Calculated properties

Calculations on Mo(C$_{6}$H$_{6}$)(CO)$_{3}$* + O* → Mo(C$_{6}$H$_{6}$)(CO)$_{2}$* + CO$_{2}$* over Mo(110) at an O precoverage of 9.1 per nm² (slab area 1.75 × 10⁻¹⁴ cm² per cell) with rev-vdW-DF2 (remark: the barrier may be far too high, as the path may not begin at the reactant's lowest pose) yield a TS Mo···C distance (bond cleavage) of 3.04 angstrom, a d(C–O) at the transition state for the incipient bond of 1.85 angstrom, a ν$_{imag}$ of the transition state (magnitude, slab frozen) of 472 cm⁻¹, a net Bader charge on the adsorbate in the activated complex of -2.44 e and an E$_{ZPE}$(TS) − E$_{ZPE}$(IS) of -0.02 eV.